[DFT-LDA] HfSnO4 (space group No. 65): volume = 12 Å³/atom